DFT results

Calculations on IrMgGe<sub>2</sub> (Cmcm) with r2SCAN yield a reflectance at 450 nm of 50 %, a reflectance at 550 nm of 47 %, a reflectance at 633 nm of 50 % and a reflectance at 650 nm of 50 %.
Calculations on OF<sub>2</sub> (Pnma) with r2SCAN + spin-orbit coupling yield a spin splitting of the valence band of 0.00 meV, an α (VB spin splitting) of 0.00 eV Å, a spin-splitting energy ΔE (CB) of 0.00 meV and a coefficient α of the linear-in-k spin splitting in the conduction band of 0.00 eV Å.
With r2SCAN+U, we obtain for MgCu<sub>6</sub>OF<sub>11</sub> (P1) a largest sphere-integrated spin magnetic moment of 0.79 μ_B.
With r2SCAN+rVV10, we obtain for SiC<sub>2</sub>N<sub>6</sub>H<sub>12</sub>F<sub>6</sub> (C2/m) a d<sub>NN</sub>(N–H) of 1.01 Å, a d<sub>NN</sub>(C–N) of 1.33 Å and a d<sub>NN</sub>(Si–F) of 1.69 Å.
With r2SCAN, we obtain for Pd<sub>6</sub>La<sub>2</sub>Ge (R-3m) a CIE 1976 lightness of 76, an a* value of -3, a b* (CIELAB color) of 2 and a chroma C* of 3.
With r2SCAN+rVV10 shifted to the HSE06 gap, we obtain for Ga<sub>5</sub>AgTe<sub>8</sub> (P-42m) a calculated absorption onset energy minus bandgap of 0.12 eV, a photon energy hν at the 10 per micron onset of direct absorption of 2.37 eV, a 589 nm absorption coefficient due to k-conserving transitions of 7.5 per μm and a photovoltaic efficiency limit of a 0.5 μm film from direct optical transitions of 28.1 %.
With r2SCAN+rVV10, we obtain for KInGa2I4 (P2/m) an electron density-of-states effective mass of 0.36 m_0, a CB effective density of states at 300 K of 5.4e+18 cm⁻³, an energy separation to the next conduction band of 0.16 eV, a m<sub>h</sub>* of 0.27 m_0, a valence-band density-of-states effective mass of 0.36 m_0 and an effective density of states at the valence band edge at 300 K of 5.4e+18 cm⁻³.
Calculations on ZrInMnSe<sub>3</sub> (Cmcm) with r2SCAN yield a volume dependence of the magnetic moment, ∂ln m/∂ln V of 0.11 and a B of 28.9 GPa.
With r2SCAN, we obtain for Mo<sub>2</sub>VTa (P4/mmm) a cell volume per atom of 15.5 A^3/atom.
With r2SCAN+U, we obtain for InAu<sub>2</sub>FeO<sub>6</sub> (C2/c) a Fe 3d electron count per atom (filled states) of 5.6, an occupied Fe 3d band centre relative to the VBM of -6.32 eV, an Au 5d electron count per atom (filled states) of 8.8, an occupied Au 5d band centre relative to the VBM of -4.09 eV, an In 5s electron count per atom (filled states) of 0.6 and an occupied In 5s band centre relative to the VBM of -5.45 eV.
With r2SCAN+U, we obtain for IrMnCuO<sub>6</sub> (P-1) a net magnetization of 0.00 μB per atom.
Calculations on CaTiO(PO4) (C2/c) with r2SCAN+U yield an average volume of calcium atoms by Bader partitioning of 12.1 Å3, an average volume of titanium atoms by Bader partitioning of 8.4 Å3, an average volume of phosphorus atoms by Bader partitioning of 2.8 Å3 and an average volume of oxygen atoms by Bader partitioning of 14.2 Å3.